Calculated properties

| Formula | Symmetry | Case | Method | Remark | Result | expt. |
|---|---|---|---|---|---|---|
| olivine-type BeAl2O4 | - | (010) surface | r²SCAN+U | - | ionization energy 5.67 eV | - |
| BiO(AsO4) | C2/c, no. 15 | (11-2) surface | HSE06, as a correction to r²SCAN+rVV10 | - | ionisation energy by HSE06 8.59 eV; electron affinity by HSE06 at the most stable face 6.18 eV | - |
| ordered Ga0.8Al0.2N | I-4m2, no. 119 | - | r2SCAN meta-GGA | - | net magnetic moment 0.00 μB/atom | - |
| TiBe2C2 | Pnnm | - | r2SCAN meta-GGA | - | formation energy -0.17 eV/atom | - |
| MnTi2O6 | I4_1/amd, no. 141 | - | r2SCAN meta-GGA | the magnetic order is undecided | largest atomic moment 2.51 μB; magnetisation 0.00 T; lead of parallel spins over the best other order -0.1 meV per magnetic atom | - |
| Ni2SiP5 | C2/m, no. 12 | - | r2SCAN meta-GGA | - | density 4.19 g/cm³; energy above competing phases 60 meV/atom; cohesive energy 4.18 eV/atom; states at Fermi level 0.36 per eV per atom | - |
| GdSc14TiO24 | P1, no. 1 | - | HSE06 hybrid DFT | - | calculated band gap 2.45 eV | - |
| MoO3 | P6_3/m, no. 176 | - | r²SCAN+U | - | formation energy -1.85 eV/atom | MoO3 (orthorhombic, Pnma): formation enthalpy -1.93 eV/atom (298 K) |
| Sr3Ni3GeP2 | Cmc21 | - | r2SCAN meta-GGA | - | bulk modulus 74 GPa | - |
| Pr2Y3Pt3 | P-42_1c, no. 114 | - | r2SCAN meta-GGA | - | volume 25.7 Å³/atom | - |
| Li4MgO3 | Pbcn, no. 60 | (100) surface | RPBE | on (100), nearest to Li and O | barrier to splitting gaseous H2 in RPBE 0.33 eV; transition-state energy for splitting H2 in RPBE 0.33 eV | - |
| CaGd3Tb4N8 | I4/mmm | (110) surface | r2SCAN meta-GGA | - | surface energy 1.03 J/m2 | - |
| Li7Sr8Mg3Ga8Al14N31 | P1, no. 1 | - | r2SCAN meta-GGA | - | bulk modulus 128 GPa | - |
| RaScO3 | Pm-3m, no. 221 | - | r2SCAN meta-GGA | - | bulk modulus 124 GPa | - |
| CaCdZnAs2 | P3m1, no. 156 | - | r2SCAN meta-GGA | - | binding energy of a hydrogen-like donor 4.1 meV; orbital radius of a hydrogen-like donor 79.5 Å; static permittivity that screens a point charge 21.9 | - |
| LiTlMg2Zn4S8 | P-4, no. 81 | - | r²SCAN+rVV10 | - | net magnetic moment 0.00 μB/atom | - |